First-principles data

Co₄IrNiAl₂ (#65) was studied in PBEsol+SOC, where its DOS near EF (about ±0.2 eV) equals 1.032 states/eV per atom, its largest on-site spin moment equals 0.598 μ_B and its maximum absolute m_orb over all atomic sites equals 0.030 μ_B.
Within r2SCAN meta-GGA, C40 titanium disilicide (#180) (external pressure of 4.5 GPa) is found to have a DOS near EF (about ±0.2 eV) of 0.359 states/eV per atom.
Ru₄Ni₅ (#139) (at the lattice parameters of Fe₄Ni₅) was studied in WC, where its DOS near EF (about ±0.2 eV) equals 1.409 states/eV per atom.
Within rev-vdW-DF2, Zn2Al2Te5 (P-3m1) is found to have a DOS near EF (about ±0.2 eV) of 0.199 states/eV per atom.